Simulation summary

| compound | symmetry | system | theory | remark | result |
|---|---|---|---|---|---|
| substitutional fluorine impurity (F_O) in an amorphous oxide of In and Zn in the atomic ratio 2:1 | - | charge +1, as a fluoride ion, with F bonded to Zn at 1.96 Å, In at 2.13 Å, Zn at 2.46 Å | DFT (r2SCAN) | a learned potential made the glass; a lower form exists | highest harmonic wavenumber of the defect's atoms, with the host held 423 cm-1; Bader charge of that F -0.79 e |
| monoclinic HfO2 | - | Y substituting for Hf paired with Zr substituting for Hf, charge +1, spin 1, about C1 symmetry, nucleus: Hf with 7 O at 2.06 to 2.18 Å, 2.17 Å from the atom with the most spin | PBEsol on HSE06 geometries | - | net spin on the atom (in its Voronoi cell) -0.011 electrons |
| *CH2CCH2O → *CHCCH2O + *H over Co(0001) | - | - | optB88-vdW//rev-vdW-DF2 | not checked against measurements | reaction energy (each species adsorbed separately) -0.53 eV |
| the reaction CH3CH2I* → CH3CHI* + H* on Ru(0001) precovered with 1.3 dmbd per nm² | - | 1.59 nm² cell, dmbd: 2,3-dimethylbutadiene | rev-vdW-DF2 | not checked against measurements | reaction energy (each species adsorbed separately) 1.44 eV |
| bare Mo(110) | - | ordered monolayer of the carboxylic acid C11H5F17O2 (R-COOH → RCOO* + ½ H2, R = 1H,1H,2H,2H-perfluorodecyl) | r²SCAN+rVV10 on rev-vdW-DF2 geometries | not checked against measurements; a small difference, which magnifies errors; at one density or more, a carboxylate has bent over, and binds through its carbon too | reaction energy per added molecule (on going from 2.86 to 3.58 per nm², negative if favourable) -3.0 eV |
| a-SiO2 with an areal fluorine density of 4.1×10¹⁴ cm⁻² | - | etch step (*O)2SiF2 + CF3(g) → (*O)SiF2• + *OCF3 (CF3• breaking the Si-O back bond, from the O side; once the site has reacted with 1 HF), four-coordinate silicon site, initial bond distances 1.56 and 1.57 Å to fluorine, 1.60 and 1.60 Å to oxygen, 1.45 nm² cell | RPBE//r²SCAN+rVV10 | r2SCAN+rVV10 missed its lab check on barriers; a structure isn't fully relaxed; one patch of a glass that a learned potential made; one site of one small amorphous model; semilocal DFT tends to lower or remove radicals' barriers; the surface is metastable, as it has a lower form | transition-state energy (relative to the separated reactants) 3.94 eV |
| a-Ga-Zn-O (cation ratio Ga:Zn = 1:5) | - | O atom (bonded to 5 Zn at 1.98 to 2.20 Å), defect-free, melt-quenched sample 7 | LAK on r²SCAN geometries | such values missed their lab check; a learned potential made the glass | quadrupole coupling C_Q of ¹⁷O 2.15 MHz |
| Ru4 adsorbed on the fluorinated α-Al2O3(0001) surface with 15.3 bridging F atoms per nm² | - | without surface reaction | HSE06+D3(BJ)//r²SCAN+rVV10 | the same calculation in r2SCAN+rVV10 missed its lab check; its magnetic state differs between methods | energy of the heaped or upright form less the flat-lying form 0.06 eV |
| interstitial O near the Al2O3/GaN(0001) interface | - | 3.8 Å into the amorphous Al2O3 from interface 1, the Ga face, (0001), of GaN against Al2O3, bonded to 2 Al + 1 Ga at charge 0, bonded to 2 Al + 1 Ga at charge -2, Fermi level at the VBM of GaN, against O2 molecules | DFT (r2SCAN) | one site in one model; includes a wider rearrangement of the stack; the defect moves or rebonds away from this site; not checked against measurements | formation energy (charge -2) 1.20 eV |
| GaInO4Zn | R3m, #160 | Sn substituting for Zn, ordered host, 1×10²⁰ defects per cm³ in charge state +2, excluding free-carrier scattering | r²SCAN + T-matrix and Boltzmann transport | this method missed its lab check on dopants that give free carriers; the real, disordered material conducts heat much less well | mean phonon-defect scattering rate from the mass change alone (1.5 THz) 0.52 ns⁻¹ |
| InP | - | native P interstitial, charge +1, Cs symmetry, local vibrational mode: the 3rd highest of 7 found about its light atoms, mostly of atoms other than the defect's P | RPBE at r²SCAN's lattice | - | harmonic wavenumber (64-site cell, one k-point) 367 cm-1 |
| pristine Ir(111) | - | band of the symmetric Ir-N stretch of N bonded to two C and two Ir (mixed with the torsion of CH3 bonded to N; motion of the slab's own bonds; one mode per cell) at the reacting site after the step SiMe3* → SiMe2* + Me* (earlier: SiMe3(NMe2) dissociates at its bond to NMe2), slab model with a cell area of 1.0 nm² | rev-vdW-DF2 | such values missed their lab check in r2SCAN+rVV10; the product may have lower forms | harmonic wavenumber 306 cm-1 |
| a-Ga-Zn-O (cation ratio Ga:Zn = 5:1) | - | Ga atom (neighbours O at 1.87, 1.87, 1.91 and 1.97 Å; nearest metal Ga at 2.69 Å; 4.82 Å from the defect) at an O vacancy holding one H (charge 0; as H on metal; the missing O was bonded to 3 Ga; nearest metals Ga at 1.5 Å, Ga at 2.9 Å, Ga at 3.1 Å, Ga at 3.2 Å and Ga at 3.3 Å) | HSE06 on r²SCAN geometries | a learned potential made the glass; this form is never the stable one in HSE06 | net s spin on the atom (in its PAW sphere) 0.035 electrons; net p spin on the atom (in its PAW sphere) 0.044 electrons; net d spin on the atom (in its PAW sphere) 0.022 electrons |
| the aqueous cleavage of the Si-C bond of Si(OH)F2-CH2SiH3 (a cluster model of SiC or SiCO) by water (helped by NH3) | - | 3 further explicit waters, etchant at 1 mol/L, associative path | PBE0-D3(BJ)/SMD//B3LYP-D4 | this method missed its lab check; the change with temperature is unreliable | log10 of the Eyring rate per bond in s⁻¹ (80 °C, 1 mol/L of etchant) -7.1 |
| orthorhombic (Pca2_1) HfO2(001) ferroelectric capacitor with Ti-terminated TiN(111) electrodes at zero bias | - | 8 cation planes thick, rock-salt TiN strained to fit the film, abrupt single-domain model, polarization counted from cubic fluorite, with 1 O removed for each outermost cation at its top interface, polarized away from the top interface | r²SCAN+rVV10 | the same calculation in HSE06 missed its lab check | electron barrier (interface that the polarization points away from) 1.37 eV; electron barrier (interface that the polarization points toward) 1.30 eV; hole barrier (interface that the polarization points away from) 3.60 eV; hole barrier (interface that the polarization points toward) 3.66 eV |
| CTa | Fm-3m, #225 | freestanding 1.16 nm (111) film, 9-layer slab, Ta-terminated on both sides | PBEsol on rescaled r²SCAN geometries | not checked against measurements | excess energy over the bulk crystal (0 K, surplus atoms referred to Ta metal) 0.253 eV/atom; excess energy per nominal surface area (0 K, surplus atoms referred to Ta metal) 2.14 J/m² |
| F solute atom at the [1-10]-axis Σ11 symmetric tilt CSL boundary on the (113) plane of fcc Al | - | 1 solute atom per 0.93 nm² | DFT (r2SCAN) | not checked against measurements | free-surface segregation energy from its most stable form, off the lattice sites beside an empty Al site, in bulk Al (negative if bound) (solute left where the cleavage finds it) -1.59 eV |
| a-C:H with 36 at.% H (modeled as C96H54) | - | reaction C-C + HBr → C-Br + H-C of one molecule with one C-C bond, at one 1.58 Å bond picked for a low transition state, with the attacked C bonded to 4 C, and the leaving C to 1 H and 2 C at angles of 110° and 125° to the bond | transition-state theory on r²SCAN+rVV10 | not checked against measurements; the glass is a bond-switching model; a higher saddle may lie on the way; no tunnelling or back reaction | log10 of the rate per bond in s⁻¹ (in equilibrium with the gas at 1 bar, 400 °C) -2.0; log10 of the rate per bond in s⁻¹ (in equilibrium with the gas at 1 bar, 900 °C) 2.6 |
| zinc blende Al0.75Sc0.25N co-doped with 8.33% Mg and 8.33% Ti on the cation sites | - | stress-free, Al28Sc12Ti4Mg4N48 SQS supercell, one configuration | r²SCAN+rVV10 | - | effective coordination number of Ti 3.9; mean bond length of Ti 1.923 Å; effective coordination number of N 3.8; mean bond length of N 1.949 Å |
| single Ir-for-Si substitution 3.1 Å beneath the terminating Ni layer of δ-Ni2Si(100) | - | axis convention b < a < c | BEEF-vdW on rescaled rev-vdW-DF2 geometries | the same calculation in rev-vdW-DF2 missed its lab check on pure metals; the clean slab may be magnetic; a whole plane shifted sideways, so it may depend on the slab's size | substitution energy (Ir taken from solid Ir, Si returned to solid Si) 2.49 eV |
| a Si vacancy near the interface of SiO2 on Si(111) | - | 8.0 Å into the Si from interface 1, at a site bonded to 4 Si, Fermi level at the VBM of Si, against Si | hybrid DFT (HSE06) | one site in one model; a nearby site is lower; a lower state of another sort isn't counted; not checked against measurements | formation energy (charge -1) 4.90 eV |
| perovskite SrZrO3/BaZrO3 (111) superlattice | - | alternating 2 and 2 cation layers, zero stress, space group P-1, pseudocubic axes with a ≤ b ≤ c | DFT-PBEsol | not checked against measurements; its symmetry isn't settled | lattice constant a 4.119 Å; lattice constant b 4.144 Å; lattice constant c 4.145 Å; volume per formula unit 70.76 Å³; mean bond angle at the anions that join octahedra 162.6 degrees; largest deviation of a cell angle from 90° 0.2 degrees |
| interstitial fluorine near the interface between amorphous Al2O3 and the underlying amorphous InGaZnO4 | - | 0.2 Å from interface 1 in a-Al2O3, bonded to 2 Al for q = +1 and to 3 Al for q = -1 | TASK | one site in one model; includes a wider rearrangement of the stack; involves a charge at which the stack's own anions bond to each other; the defect moves or rebonds away from this site; the same calculation in HSE06 missed its lab check | effective correlation energy U (charge 0) 0.06 eV |
| Br-terminated Si(100)-(2×1) (one Br per dimer atom) | - | one impact of a neutral 25 eV He atom, incident along the surface normal, aim point 0.1 Å from the topmost Si, trajectory 0.77 Å from Br (2.1 Å above the top) and 0.10 Å from a top Si, T = 0 K, depth measured down from the topmost host atom (negative above) | r²SCAN molecular dynamics | the slab is thin for this impact; one trajectory, not a mean | depth of the projectile (at 0.4 fs) -5.07 Å; depth of the projectile (at 2.2 fs) -4.42 Å; depth of the projectile (at 4.1 fs) -3.77 Å; depth of the projectile (at 6.2 fs) -3.13 Å; depth of the projectile (at 7.7 fs) -2.77 Å; depth of the projectile (at 8.8 fs) -2.58 Å |